Simulation summary

At the DFT (PBEsol) level, Al₃PSb₂ (space group I-4m2, tetragonal) shows a lattice constant a of 4.196 Å, a lattice constant c of 17.77 Å, a density of 3.773 g/cm³, a mean distance to the nearest neighbour of 2.539 Å, a shortest distance from Sb to its first shell of neighbours of 2.634 Å and a longest distance from Sb to its first shell of neighbours of 2.635 Å.